Calculated properties

| compound | system | functional | remark | result |
|---|---|---|---|---|
| Si–O bond cleavage in Si(OSiH3)2(NH2)-OSiH3 (silicon oxynitride cluster model) by H2O in aqueous solution | in neat water with 3 additional explicit waters, associative route | ωB97M-V/SMD//B3LYP-D4 | this method missed its lab check | Gibbs energy of the reactant complex relative to the separated reactants (25 °C) 23.8 kJ/mol; Gibbs energy of the first transition state relative to the separated reactants (Si-O forms and 3 H transfers, 25 °C) 83.4 kJ/mol; Gibbs energy of the intermediate relative to the separated reactants (adduct, 25 °C) -8.3 kJ/mol; Gibbs energy of the second transition state relative to the separated reactants (Si-O breaks and H transfer, 25 °C) 71.0 kJ/mol; Gibbs energy of the product complex relative to the separated reactants (25 °C) 4.5 kJ/mol |
| aqueous oxidation of the Si-P bond of SiH2(OH)-PH2 (a cluster model of phosphorus-doped silicon) by HO2⁻ | 3 more waters included explicitly, 1 mol dm⁻³ etchant, oxidation proceeds stepwise | PBE0-D3(BJ)/SMD//B3LYP-D4 | this method missed its lab check | Gibbs energy of the reactant complex relative to the separated reactants (25 °C) -18.6 kJ/mol; Gibbs energy of the first transition state relative to the separated reactants (Si-O forms, 25 °C) 23.2 kJ/mol; Gibbs energy of the intermediate relative to the separated reactants (adduct, 25 °C) -2.2 kJ/mol; Gibbs energy of the second transition state relative to the separated reactants (P-O forms, Si-P breaks, O-O breaks and H transfer, 25 °C) 20.4 kJ/mol; Gibbs energy of the product complex relative to the separated reactants (25 °C) -402.2 kJ/mol |
| aqueous cleavage of the Si-H bond of Si(SiH3)(CH3)(OH)-H (a cluster model of silicon with carbon) by HF | 3 additional explicit water molecules, 1 M etchant, associative mechanism | ωB97M-V/C-PCM//B3LYP-D4 | this method missed its lab check | Gibbs energy of the reactant complex relative to the separated reactants (25 °C) 23.5 kJ/mol; Gibbs energy of the intermediate relative to the separated reactants (adduct, 25 °C) 77.3 kJ/mol; Gibbs energy of the second transition state relative to the separated reactants (Si-H breaks and H transfer, 25 °C) 76.8 kJ/mol; Gibbs energy of the product complex relative to the separated reactants (25 °C) -83.2 kJ/mol |
| acidic Sn–N hydrolysis of Sn(OH)3-NHSn(OH)3 (oxidized Sn nitride surface cluster) with H3O⁺(aq) | 3 extra explicit H2O, [etchant] = 1 M, hydrolysis pathway | ωB97M-V/SMD//B3LYP-D4 | this method missed its lab check; includes the metal's uptake of water; the metal may hold too few waters; forms with a further bridge, which can be much lower, were left out | Gibbs energy of the reactant complex relative to the separated reactants (25 °C) -97.6 kJ/mol; Gibbs energy of the product complex relative to the separated reactants (25 °C) -95.6 kJ/mol |
| the aqueous cleavage of the Si-O bond of Si(NH2)3-OSiH3 (a cluster model of silicon oxynitride) by water | 3 further explicit waters, in pure water, associative path | DLPNO-CCSD(T)/CBS//B3LYP-D4 plus ωB97M-V/SMD solvation | this method missed its lab check | Gibbs energy of the reactant complex relative to the separated reactants (25 °C) 14.8 kJ/mol; Gibbs energy of the first transition state relative to the separated reactants (Si-O forms and H transfer, 25 °C) 79.8 kJ/mol; Gibbs energy of the first intermediate relative to the separated reactants (adduct, 25 °C) 78.9 kJ/mol; Gibbs energy of the second intermediate relative to the separated reactants (adduct, 25 °C) -6.2 kJ/mol; Gibbs energy of the third transition state relative to the separated reactants (H transfer, 25 °C) 21.2 kJ/mol; Gibbs energy of the third intermediate relative to the separated reactants (adduct, 25 °C) 1.9 kJ/mol |
| reaction SiH2(OH)-SiH2SiH3 + H2O (Si-Si cleavage, aqueous, Si cluster model) | direct mechanism in pure water, no adduct, 3 extra explicit H2O | DLPNO-CCSD(T)/CBS//B3LYP-D4 plus ωB97M-V/SMD solvation | this method missed its lab check | Gibbs energy of the reactant complex relative to the separated reactants (25 °C) 17.4 kJ/mol; Gibbs energy of the first transition state relative to the separated reactants (Si-O forms, Si-Si breaks and H transfer, 25 °C) 105.9 kJ/mol; Gibbs energy of the intermediate relative to the separated reactants (with the bond broken and a new group on the center, 25 °C) 80.1 kJ/mol; Gibbs energy of the second transition state relative to the separated reactants (2 H transfers, 25 °C) 85.9 kJ/mol; Gibbs energy of the product complex relative to the separated reactants (25 °C) -80.7 kJ/mol |
| aqueous cleavage of the Si-O bond of Si(OPO(OH)2)(OSiH3)2-OSiH3 (a cluster model of SiO2) by water (helped by H3PO4) | 3 additional explicit water molecules, 1 M etchant, associative mechanism | ωB97M-V/SMD//B3LYP-D4 | this method missed its lab check | Gibbs energy of the reactant complex relative to the separated reactants (25 °C) -1.4 kJ/mol; Gibbs energy of the first transition state relative to the separated reactants (Si-O forms, 25 °C) 35.7 kJ/mol; Gibbs energy of the first intermediate relative to the separated reactants (adduct, 25 °C) 35.0 kJ/mol; Gibbs energy of the second transition state relative to the separated reactants (2 H transfers, 25 °C) 42.6 kJ/mol; Gibbs energy of the second intermediate relative to the separated reactants (adduct, 25 °C) 31.6 kJ/mol; Gibbs energy of the third intermediate relative to the separated reactants (adduct, 25 °C) 38.6 kJ/mol |
| aqueous-phase reaction SiH(GeH3)(SiH3)-SiH3 + F⁻ (Si–Si cleavage, SiGe cluster model) | 3 additional explicit water molecules, 1 M etchant, associative mechanism | ωB97M-V/C-PCM//B3LYP-D4 | this method missed its lab check | Gibbs energy of the reactant complex relative to the separated reactants (25 °C) 48.0 kJ/mol; Gibbs energy of the first transition state relative to the separated reactants (Si-F forms, 25 °C) 49.3 kJ/mol; Gibbs energy of the first intermediate relative to the separated reactants (adduct, 25 °C) 41.1 kJ/mol; Gibbs energy of the second intermediate relative to the separated reactants (with the bond broken and a new group on the center, 25 °C) 94.7 kJ/mol; Gibbs energy of the third transition state relative to the separated reactants (Si-O forms and H transfer, 25 °C) 105.3 kJ/mol; Gibbs energy of the product complex relative to the separated reactants (25 °C) -29.3 kJ/mol |
| aqueous cleavage of the Si-N bond of SiCl(OH)2-NHSiH3 (a cluster model of nitride with leftover Cl) by water (helped by H3PO4) | 3 additional explicit water molecules, 1 M etchant, associative mechanism | r2SCAN-D4/SMD//B3LYP-D4 | this method missed its lab check | Gibbs energy of the reactant complex relative to the separated reactants (25 °C) 7.8 kJ/mol; Gibbs energy of the first transition state relative to the separated reactants (Si-O forms, 25 °C) 42.0 kJ/mol; Gibbs energy of the first intermediate relative to the separated reactants (adduct, 25 °C) 29.8 kJ/mol; Gibbs energy of the second transition state relative to the separated reactants (2 H transfers, 25 °C) 36.1 kJ/mol; Gibbs energy of the second intermediate relative to the separated reactants (adduct, 25 °C) -6.1 kJ/mol; Gibbs energy of the third transition state relative to the separated reactants (Si-N breaks, 25 °C) 10.8 kJ/mol |
| cleavage of the In–N bond by H3PO4 in water for the In(OH)2(H2O)-NHIn(OH)2(H2O) cluster model of InN | extra explicit waters: 3, etchant: 1 M, path: new group binds to the metal first | ωB97M-V/SMD//B3LYP-D4 | this method missed its lab check; includes the metal's uptake of water; the metal may hold too few waters; forms with a further bridge, which can be much lower, were left out | Gibbs energy of the reactant complex relative to the separated reactants (25 °C) -75.0 kJ/mol; Gibbs energy of the first transition state relative to the separated reactants (In-O forms, 25 °C) -45.0 kJ/mol; Gibbs energy of the first intermediate relative to the separated reactants (with the bond whole and a new group other than water on the metal, 25 °C) -94.5 kJ/mol; Gibbs energy of the second transition state relative to the separated reactants (In-O forms, 25 °C) -63.8 kJ/mol; Gibbs energy of the second intermediate relative to the separated reactants (with the bond whole and a new group other than water on the metal, 25 °C) -83.8 kJ/mol; Gibbs energy of the third transition state relative to the separated reactants (In-N breaks and H transfer, 25 °C) -12.4 kJ/mol |
| the aqueous cleavage of the Si-Ge bond of SiH2(OH)-GeH3 (a cluster model of SiGe) by HF2⁻ | 3 further explicit waters, etchant at 1 mol/L, associative path | DLPNO-CCSD(T)/CBS//B3LYP-D4 plus ωB97M-V/SMD solvation | this method missed its lab check | Gibbs energy of the reactant complex relative to the separated reactants (25 °C) 20.1 kJ/mol; Gibbs energy of the first transition state relative to the separated reactants (Si-F forms and 2 H transfers, 25 °C) 59.6 kJ/mol; Gibbs energy of the first intermediate relative to the separated reactants (adduct, 25 °C) 33.1 kJ/mol; Gibbs energy of the second transition state relative to the separated reactants (Si-Ge breaks, 25 °C) 46.8 kJ/mol; Gibbs energy of the second intermediate relative to the separated reactants (with the bond broken and a new group on the center, 25 °C) 30.2 kJ/mol; Gibbs energy of the third transition state relative to the separated reactants (H transfer, 25 °C) 50.1 kJ/mol |
| wet-etch step in which aqueous OH⁻ breaks the Si-O bond of the SiO2 cluster model Si(OH)3-OSi(OH)3 | 6 additional explicit water molecules, 1 M etchant, associative mechanism | LC-ωPBE-D3(BJ)/SMD//B3LYP-D4 | this method missed its lab check | Gibbs energy of the reactant complex relative to the separated reactants (25 °C) -36.2 kJ/mol; Gibbs energy of the first transition state relative to the separated reactants (Si-O forms, 25 °C) 24.9 kJ/mol; Gibbs energy of the first intermediate relative to the separated reactants (adduct, 25 °C) 22.0 kJ/mol; Gibbs energy of the second intermediate relative to the separated reactants (adduct, 25 °C) -1.3 kJ/mol; Gibbs energy of the third transition state relative to the separated reactants (Si-O breaks, 25 °C) 14.5 kJ/mol; Gibbs energy of the product complex relative to the separated reactants (25 °C) -22.0 kJ/mol |
| the aqueous cleavage of the Si-O bond of Si(OH)2F-OSiH3 (a cluster model of SiO2) by water (helped by ethylenediamine) | 3 further explicit waters, etchant at 1 mol/L, associative path | ωB97M-V/SMD//B3LYP-D4 | this method missed its lab check | Gibbs energy of the reactant complex relative to the separated reactants (25 °C) -7.1 kJ/mol; Gibbs energy of the first transition state relative to the separated reactants (Si-O forms and 2 H transfers, 25 °C) 34.3 kJ/mol; Gibbs energy of the intermediate relative to the separated reactants (adduct, 25 °C) -1.1 kJ/mol; Gibbs energy of the second transition state relative to the separated reactants (Si-O breaks, 25 °C) 29.3 kJ/mol; Gibbs energy of the product complex relative to the separated reactants (25 °C) 1.7 kJ/mol |
| hydrolysis of the Ga–O bond in the Ga2O3 cluster model Ga(OH)F(H2O)-OGa(OH)2(H2O) by H2O in aqueous solution | 3 extra explicit H2O, pure water, hydrolysis reaction | PBE0-D3(BJ)/SMD//B3LYP-D4 | this method missed its lab check; includes the metal's uptake of water; the metal may hold too few waters; forms with a further bridge, which can be much lower, were left out | Gibbs energy of the reactant complex relative to the separated reactants (25 °C) -17.1 kJ/mol; Gibbs energy of the transition state relative to the separated reactants (Ga-O breaks, 25 °C) 14.1 kJ/mol; Gibbs energy of the product complex relative to the separated reactants (25 °C) -10.1 kJ/mol |
| aqueous cleavage of the Si-Si bond of SiH3-SiH3 (a cluster model of silicon) by two HF | direct mechanism with no adduct intermediate, 3 additional explicit waters, preformed etchant complex at 1 mol/L | r2SCAN-D4/SMD//B3LYP-D4 | this method missed its lab check | Gibbs energy of the reactant complex relative to the separated reactants (25 °C) 26.7 kJ/mol; Gibbs energy of the transition state relative to the separated reactants (Si-F forms, Si-Si breaks and 5 H transfers, 25 °C) 115.0 kJ/mol; Gibbs energy of the product complex relative to the separated reactants (25 °C) -45.5 kJ/mol |
| the aqueous oxidation of the Si-Si bond of Si(OH)3-SiH3 (a cluster model of silicon) by H2O2 | 2 further explicit waters, etchant at 1 mol/L, multistep oxidation | LC-ωPBE-D3(BJ)/SMD//B3LYP-D4 | this method missed its lab check | Gibbs energy of the reactant complex relative to the separated reactants (25 °C) 18.0 kJ/mol; Gibbs energy of the first intermediate relative to the separated reactants (adduct, 25 °C) 83.6 kJ/mol; Gibbs energy of the second intermediate relative to the separated reactants (adduct, 25 °C) 59.4 kJ/mol; Gibbs energy of the third transition state relative to the separated reactants (Si-O forms, Si-Si breaks, O-O breaks and H transfer, 25 °C) 113.5 kJ/mol; Gibbs energy of the product complex relative to the separated reactants (25 °C) -525.2 kJ/mol |
| the aqueous oxidation of the Si-H bond of SiH3-H by HO2⁻ | 3 further explicit waters, etchant at 1 mol/L, multistep oxidation | r2SCAN-D4/SMD//B3LYP-D4 | this method missed its lab check | Gibbs energy of the reactant complex relative to the separated reactants (25 °C) 15.7 kJ/mol; Gibbs energy of the first transition state relative to the separated reactants (Si-O forms, 25 °C) 32.8 kJ/mol; Gibbs energy of the intermediate relative to the separated reactants (adduct, 25 °C) 19.1 kJ/mol; Gibbs energy of the second transition state relative to the separated reactants (H-O forms, Si-H breaks, O-O breaks and H transfer, 25 °C) 36.9 kJ/mol; Gibbs energy of the product complex relative to the separated reactants (25 °C) -419.8 kJ/mol |
| the aqueous cleavage of the Sn-O bond of Sn(OH)3-OSn(OH)3 (a cluster model of SnO2) by F⁻ | 4 further explicit waters, etchant at 1 mol/L, a path on which the metal first binds the new group | ωB97M-V/SMD//B3LYP-D4 | this method missed its lab check; includes the metal's uptake of water; the metal may hold too few waters; forms with a further bridge, which can be much lower, were left out | Gibbs energy of the reactant complex relative to the separated reactants (25 °C) -86.1 kJ/mol; Gibbs energy of the first transition state relative to the separated reactants (Sn-F forms and 2 H transfers, 25 °C) -37.3 kJ/mol; Gibbs energy of the first intermediate relative to the separated reactants (with the bond whole and a new group other than water on the metal, 25 °C) -67.2 kJ/mol; Gibbs energy of the second transition state relative to the separated reactants (2 H transfers, 25 °C) -61.5 kJ/mol; Gibbs energy of the second intermediate relative to the separated reactants (with the bond whole and a new group other than water on the metal, 25 °C) -106.4 kJ/mol; Gibbs energy of the third transition state relative to the separated reactants (Sn-O breaks, 25 °C) -63.5 kJ/mol |
| OH⁻ attack on PH(O)(OCH2CH3)-OCH2CH3 in aqueous solution with P–O bond cleavage | 3 additional explicit water molecules, 1 M etchant, associative mechanism | ωB97M-V/SMD//B3LYP-D4 | this method missed its lab check | Gibbs energy of the reactant complex relative to the separated reactants (25 °C) 29.8 kJ/mol; Gibbs energy of the first transition state relative to the separated reactants (P-O forms, 25 °C) 66.4 kJ/mol; Gibbs energy of the intermediate relative to the separated reactants (adduct, 25 °C) 43.6 kJ/mol; Gibbs energy of the second transition state relative to the separated reactants (P-O breaks and 2 H transfers, 25 °C) 52.9 kJ/mol; Gibbs energy of the product complex relative to the separated reactants (25 °C) -67.1 kJ/mol |
| wet-etch step in which aqueous OH⁻ breaks the Si-Ge bond of the SiGe cluster model SiH2(OH)-Ge(GeH3)3 | 3 additional explicit water molecules, 1 M etchant, associative mechanism | ωB97M-V/SMD//B3LYP-D4 | this method missed its lab check | Gibbs energy of the reactant complex relative to the separated reactants (25 °C) -12.0 kJ/mol; Gibbs energy of the first transition state relative to the separated reactants (Si-O forms, 25 °C) 41.2 kJ/mol; Gibbs energy of the first intermediate relative to the separated reactants (adduct, 25 °C) 9.3 kJ/mol; Gibbs energy of the second transition state relative to the separated reactants (Si-Ge breaks, 25 °C) 19.1 kJ/mol; Gibbs energy of the second intermediate relative to the separated reactants (with the bond broken and a new group on the center, 25 °C) -55.1 kJ/mol; Gibbs energy of the third transition state relative to the separated reactants (H transfer, 25 °C) -20.1 kJ/mol |
| aqueous cleavage of the Al-O bond of [Al(H2O)5-OH2]³⁺ by water | microsolvated by 3 additional waters, water exchange in pure water | DLPNO-CCSD(T)/CBS//B3LYP-D4 plus ωB97M-V/SMD solvation | this method missed its lab check; continuum solvation is poor at so high a charge | Gibbs energy of the reactant complex relative to the separated reactants (25 °C) -24.8 kJ/mol; Gibbs energy of the transition state relative to the separated reactants (Al-O breaks, 25 °C) 32.6 kJ/mol; Gibbs energy of the product complex relative to the separated reactants (25 °C) -22.1 kJ/mol |
| rupture of the silicon–silicon bond in a Si(SiH3)2(OH)-SiH3 cluster representing silicon by HO2⁻ in aqueous medium without loss of the oxygen–oxygen bond | 3 additional explicit water molecules, 1 M etchant, associative mechanism | ωB97M-V/C-PCM//B3LYP-D4 | this method missed its lab check | Gibbs energy of the reactant complex relative to the separated reactants (25 °C) -19.4 kJ/mol; Gibbs energy of the first transition state relative to the separated reactants (Si-O forms, 25 °C) 12.0 kJ/mol; Gibbs energy of the first intermediate relative to the separated reactants (adduct, 25 °C) -9.6 kJ/mol; Gibbs energy of the second transition state relative to the separated reactants (Si-Si breaks, 25 °C) 19.8 kJ/mol; Gibbs energy of the second intermediate relative to the separated reactants (with the bond broken and a new group on the center, 25 °C) 4.9 kJ/mol; Gibbs energy of the third transition state relative to the separated reactants (H transfer, 25 °C) 9.1 kJ/mol |
| Si–H bond cleavage in Si(OH)3-H by HF in aqueous solution | 3 additional explicit water molecules, 1 M etchant, associative mechanism | DLPNO-CCSD(T)/CBS//B3LYP-D4 plus ωB97M-V/SMD solvation | this method missed its lab check | Gibbs energy of the reactant complex relative to the separated reactants (25 °C) 19.8 kJ/mol; Gibbs energy of the first transition state relative to the separated reactants (Si-F forms and 2 H transfers, 25 °C) 60.9 kJ/mol; Gibbs energy of the intermediate relative to the separated reactants (adduct, 25 °C) 57.0 kJ/mol; Gibbs energy of the second transition state relative to the separated reactants (Si-H breaks and H transfer, 25 °C) 77.0 kJ/mol; Gibbs energy of the product complex relative to the separated reactants (25 °C) -95.8 kJ/mol |
| aqueous cleavage of the Si-Sb bond of SiH2(OH)-SbH2 (a cluster model of antimony-doped silicon) by OH⁻ | 3 additional explicit water molecules, 1 M etchant, associative mechanism | PBE0-D3(BJ)/SMD//B3LYP-D4 | this method missed its lab check | Gibbs energy of the reactant complex relative to the separated reactants (25 °C) -13.3 kJ/mol; Gibbs energy of the first transition state relative to the separated reactants (Si-O forms, 25 °C) 44.4 kJ/mol; Gibbs energy of the first intermediate relative to the separated reactants (adduct, 25 °C) 6.3 kJ/mol; Gibbs energy of the second intermediate relative to the separated reactants (with the bond broken and a new group on the center, 25 °C) -45.6 kJ/mol; Gibbs energy of the third transition state relative to the separated reactants (H transfer, 25 °C) -17.2 kJ/mol; Gibbs energy of the product complex relative to the separated reactants (25 °C) -65.7 kJ/mol |
| aqueous Si–Si oxidation with HO2⁻ as the oxidant at the SiH(OH)-Si edge unit of a Si(100) cluster model (ten-atom Si cage, dangling bonds saturated with hydrogen) | 3 more waters included explicitly, 1 mol dm⁻³ etchant, oxidation proceeds stepwise | ωB97M-V/SMD//B3LYP-D4 | this method missed its lab check | Gibbs energy of the reactant complex relative to the separated reactants (25 °C) -15.7 kJ/mol; Gibbs energy of the first transition state relative to the separated reactants (Si-O forms, 25 °C) 22.7 kJ/mol; Gibbs energy of the intermediate relative to the separated reactants (adduct, 25 °C) -5.3 kJ/mol; Gibbs energy of the second transition state relative to the separated reactants (Si-O forms, Si-Si breaks, O-O breaks and H transfer, 25 °C) 6.4 kJ/mol; Gibbs energy of the product complex relative to the separated reactants (25 °C) -513.9 kJ/mol |
| the aqueous oxidation of the Si-H bond of Si(GeH3)2(SiH3)-H (a cluster model of SiGe) by peracetic acid | 3 further explicit waters, etchant at 1 mol/L, one-step oxidation | r2SCAN-D4/SMD//B3LYP-D4 | this method missed its lab check | Gibbs energy of the reactant complex relative to the separated reactants (25 °C) 23.8 kJ/mol; Gibbs energy of the transition state relative to the separated reactants (Si-O forms, H-O forms, Si-H breaks, O-O breaks and H transfer, 25 °C) 73.8 kJ/mol; Gibbs energy of the product complex relative to the separated reactants (25 °C) -374.4 kJ/mol |
| the aqueous cleavage of the Ti-O bond of Ti(OH)3-OSi(OH)3 (a cluster model of a silicate of Ti) by HF with H3O⁺ | 3 further explicit waters, etchant at 1 mol/L, its parts already together, a path on which the metal first binds the new group | ωB97M-V/SMD//B3LYP-D4 | this method missed its lab check; includes the metal's uptake of water; the metal may hold too few waters; forms with a further bridge, which can be much lower, were left out | Gibbs energy of the reactant complex relative to the separated reactants (25 °C) -13.3 kJ/mol; Gibbs energy of the first intermediate relative to the separated reactants (with the bond whole and a new group other than water on the metal, 25 °C) -50.5 kJ/mol; Gibbs energy of the second transition state relative to the separated reactants (H transfer, 25 °C) -30.1 kJ/mol; Gibbs energy of the second intermediate relative to the separated reactants (with the bond whole and a new group other than water on the metal, 25 °C) -31.0 kJ/mol; Gibbs energy of the third transition state relative to the separated reactants (Ti-O breaks, 25 °C) -17.9 kJ/mol; Gibbs energy of the product complex relative to the separated reactants (25 °C) -31.6 kJ/mol |
| OH⁻ attack in aqueous solution that breaks the Si–Si bond of Si(OH)F-Si on a (100)-type edge of a ten-atom silicon cage passivated with hydrogen | 3 additional explicit water molecules, 1 M etchant, associative mechanism | ωB97M-V/SMD//B3LYP-D4 | this method missed its lab check | Gibbs energy of the reactant complex relative to the separated reactants (25 °C) -31.1 kJ/mol; Gibbs energy of the first transition state relative to the separated reactants (Si-O forms and H transfer, 25 °C) 28.1 kJ/mol; Gibbs energy of the first intermediate relative to the separated reactants (adduct, 25 °C) -36.0 kJ/mol; Gibbs energy of the second transition state relative to the separated reactants (Si-Si breaks, 25 °C) -28.6 kJ/mol; Gibbs energy of the second intermediate relative to the separated reactants (with the bond broken and a new group on the center, 25 °C) -46.0 kJ/mol; Gibbs energy of the third transition state relative to the separated reactants (H transfer, 25 °C) -30.3 kJ/mol |
| hydrolysis of the Ge–Si bond in the SiGe cluster model GeH(GeH3)(SiH3)-SiH3 by H2O in aqueous solution | direct mechanism in pure water, no adduct, 3 extra explicit H2O | LC-ωPBE-D3(BJ)/SMD//B3LYP-D4 | this method missed its lab check | Gibbs energy of the reactant complex relative to the separated reactants (25 °C) 16.9 kJ/mol; Gibbs energy of the first transition state relative to the separated reactants (Ge-O forms and Ge-Si breaks, 25 °C) 209.2 kJ/mol; Gibbs energy of the intermediate relative to the separated reactants (with the bond broken and a new group on the center, 25 °C) 200.9 kJ/mol; Gibbs energy of the product complex relative to the separated reactants (25 °C) 36.4 kJ/mol |
| neutral hydrolysis of the Si–O bond in the Ti silicate model cluster Si(OH)3-OTi(OH)3 in water | in neat water with 3 additional explicit waters, associative route | LC-ωPBE-D3(BJ)/SMD//B3LYP-D4 | this method missed its lab check; includes the metal's uptake of water; the metal may hold too few waters; forms with a further bridge, which can be much lower, were left out | Gibbs energy of the reactant complex relative to the separated reactants (25 °C) 5.2 kJ/mol; Gibbs energy of the intermediate relative to the separated reactants (adduct, 25 °C) 63.7 kJ/mol; Gibbs energy of the product complex relative to the separated reactants (25 °C) 23.7 kJ/mol |
| aqueous oxidation of the Si-H bond of Si(SiH3)(CH3)(OH)-H (a cluster model of silicon with carbon) by peracetic acid | 3 more waters included explicitly, 1 mol dm⁻³ etchant, oxidation proceeds stepwise | ωB97M-V/C-PCM//B3LYP-D4 | this method missed its lab check | Gibbs energy of the reactant complex relative to the separated reactants (25 °C) 23.7 kJ/mol; Gibbs energy of the first transition state relative to the separated reactants (Si-O forms, 25 °C) 107.2 kJ/mol; Gibbs energy of the intermediate relative to the separated reactants (adduct, 25 °C) 96.2 kJ/mol; Gibbs energy of the second transition state relative to the separated reactants (H-O forms, Si-H breaks and O-O breaks, 25 °C) 126.1 kJ/mol; Gibbs energy of the product complex relative to the separated reactants (25 °C) -429.5 kJ/mol |
| cleavage of the Si–N bond in the silicon nitride model cluster Si(NHSiH3)3-NH2 by aqueous HF2⁻ in the presence of NH4⁺ | 3 additional explicit water molecules, 1 M preassociated etchant, associative pathway | PBE0-D3(BJ)/SMD//B3LYP-D4 | this method missed its lab check | Gibbs energy of the reactant complex relative to the separated reactants (25 °C) -8.3 kJ/mol; Gibbs energy of the first transition state relative to the separated reactants (Si-F forms, 25 °C) 34.5 kJ/mol; Gibbs energy of the intermediate relative to the separated reactants (adduct, 25 °C) -25.2 kJ/mol; Gibbs energy of the second transition state relative to the separated reactants (Si-N breaks, 25 °C) -3.9 kJ/mol; Gibbs energy of the product complex relative to the separated reactants (25 °C) -36.7 kJ/mol |